{"compound": "second transition state in the aqueous cleavage of the Si-Si bond of SiH(SiH3)2-SiH3 (a cluster model of silicon) by F⁻ with NH4⁺", "system": "3 further explicit waters, etchant at 1 mol/L, its parts already together, associative path; at this point: Si-O forms and Si-Si breaks", "method": "ωB97M-V/SMD//B3LYP-D4", "IAO partial charge of the central Si [e]": 0.68, "partial charge on the leaving silicon from intrinsic atomic orbital analysis [e]": -0.27, "WBI of the forming Si–O bond": 0.04}
{"compound": "V_O near the Al2O3/In0.5Ga0.5As(001) interface (As-terminated In0.5Ga0.5As)", "system": "5.2 Å into the amorphous Al2O3 from interface 1, the upper As-terminated (001) face of In0.5Ga0.5As against Al2O3, total charge +1, reaction: H in the O vacancy → the vacancy + H on a nearby anion", "method": "HISS", "remark": "one path at one site in one model; the products have a lower arrangement; not checked against measurements", "reverse activation energy [eV]": 0.26, "ΔE = E_final − E_initial [eV]": 3.22}
{"compound": "single La interstitial in amorphous SiO2 containing one OH group for every six Si atoms", "system": "Fermi level in the centre of the gap", "method": "DD-PBE0 on r²SCAN geometries", "remark": "not checked against measurements; the glass is a bond-switching model", "preferred charge state [e]": 1}
{"compound": "NH/TiN(111) (1 ML, adsorbed at the next-layer N sites)", "system": "reaction N-H* + Hf(NMe2)4 → N-Hf(NMe2)3* + HNMe2 (Hf(NMe2)4 = tetrakis(dimethylamido)hafnium), surface cell area 0.93 nm²", "method": "r²SCAN+rVV10", "remark": "not checked against measurements; includes a surface proton's move; the gaseous product is hardly bound there", "adsorbed-product state energy with respect to the isolated reactants [eV]": -0.29}
{"compound": "zinc blende InP", "system": "silicon dopant on a phosphorus site", "method": "DFT-HSE06", "d_min(Si–In), q = 0 [Å]": 2.53, "distance of the Si atom from the lattice site, charge 0 [Å]": 0.03}
{"compound": "reaction in which peracetic acid oxidizes the Si–Ge bond of the SiGe model cluster Si(GeH3)2F–GeH3 in water", "system": "stepwise oxidative pathway, 1 M etchant, 3 added explicit waters", "method": "r²SCAN-D4/SMD//B3LYP-D4", "remark": "this method missed its lab check; the change with temperature is unreliable; ωB97M-V's barriers for Ge and SiGe are far above those from measured etch rates", "log10 of the reaction rate per bond in 1/s from the Eyring equation at 80 °C with 1 M etchant": 5.3}
{"compound": "gas-phase ion-pair formation e⁻ + SbCl2(OEt) → SbCl(OEt)⁺ + Cl⁻ + e⁻", "method": "r²SCAN-D4//ωB97X-D3(BJ)", "remark": "not checked against measurements", "Eth (thermochemical, 0 K) [eV]": 7.50}
{"compound": "substrate-free HfO2 film 3 cation layers thick, cut parallel to the (001) plane of the monoclinic P21/c crystal", "system": "clean slab", "method": "r²SCAN+rVV10", "remark": "not checked against measurements; it may have no barrier to the lower form; only metastable", "average bond length of 2-fold coordinated O at the surface with the higher vacuum level [Å]": 2.03, "average Bader charge of O bonded to 2 cations at the surface with the higher vacuum level [e]": -1.27, "average bond length of 3-fold coordinated O at the surface with the higher vacuum level [Å]": 2.04, "average Bader charge of O bonded to 3 cations at the surface with the higher vacuum level [e]": -1.27, "average bond length of 4-fold coordinated O at the surface with the higher vacuum level [Å]": 2.24, "average Bader charge of O bonded to 4 cations at the surface with the higher vacuum level [e]": -1.36}